beta-silicon nitride, Bi$_{Si}$, charge -1, atom: N with 2 Si at 1.70 Å and 1 Bi at 2.18 Å, 1.9 Å from the defect
functional: HSE06 ΔSCF on r2SCAN geometries
remark: such values missed their lab check
core-level N 1s binding-energy shift (relative to the same site in the perfect crystal): -1.40 eV
core-level N 1s binding-energy shift (relative to the mean over N's sites in the perfect crystal): -1.30 eV

pristine tungsten (110) substrate, N atom (in C8H24N4Ta; bonded to 2 C and Ta) of reacted Ta(NMe2)5 (split into C8H24N4Ta (on W) and C2H6N (on W)), adsorbed at a surface density of 0.88 × 10¹⁴ per cm²
functional: r2SCAN ΔSCF on r2SCAN+rVV10 geometries
remark: not checked against measurements; other products may be lower; the hole is probably overscreened in this small cell; a charge-transfer final state, so the main line may lie higher
core-level N 1s binding-energy shift (relative to N bonded to 2 C and Ta in gaseous Ta(NMe2)5, the mean over its unlike such atoms, after adding the adsorbate-free surface's work function): 0.10 eV
final-state (screening) part of the N 1s shift (relative to N bonded to 2 C and Ta in gaseous Ta(NMe2)5, the mean over its unlike such atoms, after adding the adsorbate-free surface's work function): -1.63 eV

BN in F-43m, vacancy of N, charge -1, atom: N with 4 B at 1.54 to 1.56 Å, 2.6 Å from the defect
functional: r2SCAN ΔSCF
remark: such values missed their lab check
core-level N 1s binding-energy shift (relative to the perfect crystal): -0.82 eV
initial-state part of the N 1s shift (relative to the perfect crystal): -0.78 eV
final-state (screening) part of the N 1s shift (relative to the perfect crystal): -0.04 eV

amorphous SiO$_{2}$ with a surface OH density of 4.1 nm⁻², N atom (in a molecule with no bond to the surface; bonded to H, C and Si) of intact adsorbed SiH2(NHtBu)2, adsorbed at a surface density of 0.69 × 10¹⁴ per cm²
functional: HSE06 ΔSCF on r2SCAN+rVV10 geometries
remark: not checked against measurements; one small patch, and a learned potential made the glass; the surface is metastable, as it has a lower form
core-level N 1s binding-energy shift (relative to N bonded to H, C and Si in gaseous SiH2(NHtBu)2): -0.12 eV

hydroxylated h-La$_{2}$O$_{3}$(0001) with 10.0 OH nm⁻², N atom (in C4H12HfN2; bonded to 2 C and Hf; one of 2 alike) of the adsorbed product of the step O-H* + O-Hf(NMe2)3* → (O)2Hf(NMe2)2* + HNMe2 (earlier: Hf(NMe2)4 binds at O-H and loses NMe2 as HNMe2), adsorbed at a surface density of 0.83 × 10¹⁴ per cm²
functional: HSE06 ΔSCF on r2SCAN+rVV10 geometries
remark: not checked against measurements; one of several forms of this termination; the surface is metastable, as it has a lower form; the product may have lower forms; a little less sure, as it converged slowly
core-level N 1s binding-energy shift (relative to N bonded to 2 C and Hf in gaseous Hf(NMe2)4): -2.00 eV

germanium, V$_{Ge}$-N$_{Ge}$ complex, at the measured lattice, charge -3, atom: N with 3 Ge at 1.95 to 1.96 Å, part of the defect
functional: HSE06 ΔSCF on r2SCAN geometries
remark: such values missed their lab check; one k-point can split like atoms by about 0.3 eV
core-level N 1s binding-energy shift (relative to N on Ge's site at charge -1): -0.01 eV

4H-silicon carbide, V$_{C}$-N$_{C}$ complex, 4H polytype, charge -1, on the C site with 4 Si at 1.89 Å and the C site with 4 Si at 1.88 to 1.90 Å, atom: N with 3 Si at 1.79 Å, part of the defect
functional: HSE06 ΔSCF on r2SCAN geometries
remark: such values missed their lab check
core-level N 1s binding-energy shift (relative to N on C's site at charge +1): -2.18 eV

(111)-oriented TiN with O on every N site of the next growth layer and H attached to one of every three such O atoms, N atom (in C5H9N2, which has no bond to the surface; bonded to 3 C; one of 2 alike) of reacted 1,3-dimethylimidazol-2-ylidene (turned into C5H9N2 (with H from the slab, with no bond to the surface)), adsorbed at a surface density of 1.08 × 10¹⁴ per cm²
functional: PBEsol ΔSCF on r2SCAN+rVV10 geometries
remark: not checked against measurements; an idealized termination; other products may be lower; the hole is probably overscreened in this small cell; a charge-transfer final state, so the main line may lie higher
core-level N 1s binding-energy shift (relative to N bonded to 3 C in gaseous IMe, after adding the adsorbate-free surface's work function): -0.43 eV

sinoite (disilicon dinitride oxide), N$_{O}$-N$_{O}$ complex, charge 0, atom: N with 1 N at 1.57 Å and 2 Si at 1.75 to 1.76 Å, part of the defect
functional: PBEsol ΔSCF on r2SCAN geometries
remark: such values missed their lab check
core-level N 1s binding-energy shift (relative to the perfect crystal): 0.67 eV

SiO2 on the polar faces of Al0.25Ga0.75N, N atom (bonded to 2 Al at 1.90 to 1.92 Å and 2 Ga at 1.98 to 2.00 Å; 3.2 Å into the Al0.25Ga0.75N from the interface at the N face (000-1) of Al0.25Ga0.75N) in a stack
functional: PBEsol ΔSCF on HSE06 geometries
remark: atoms' shifts narrowly missed their lab check; one small model of the interface
core-level N 1s binding-energy shift (relative to the mean line inside the Al0.25Ga0.75N): 0.09 eV
initial-state part of the N 1s shift (relative to the mean line inside the Al0.25Ga0.75N): 0.01 eV
final-state (screening) part of the N 1s shift (relative to the mean line inside the Al0.25Ga0.75N): 0.08 eV

gallium nitride, Cu$_{i}$, charge +1, atom: N with 4 Ga at 1.94 to 2.05 Å and 1 Cu at 2.00 Å, 2.0 Å from the defect
functional: PBEsol ΔSCF on r2SCAN geometries
remark: such values missed their lab check
core-level N 1s binding-energy shift (relative to the perfect crystal): 0.56 eV

unpassivated silicon (100) in the p(2×2) tilted-dimer structure, N atom (in C3H10NSi; bonded to H and Si, and to Si of the surface) of reacted SiMe3(NHSiMe3) (split into C3H9Si (on Si) and C3H10NSi (on Si)), adsorbed at a surface density of 0.85 × 10¹⁴ per cm²
functional: r2SCAN ΔSCF on r2SCAN+rVV10 geometries
remark: not checked against measurements; other products may be lower
core-level N 1s binding-energy shift (relative to N bonded to H and 2 Si in gaseous SiMe3(NHSiMe3)): -0.66 eV
initial-state part of the N 1s shift (relative to N bonded to H and 2 Si in gaseous SiMe3(NHSiMe3)): 1.25 eV
final-state (screening) part of the N 1s shift (relative to N bonded to H and 2 Si in gaseous SiMe3(NHSiMe3)): -1.91 eV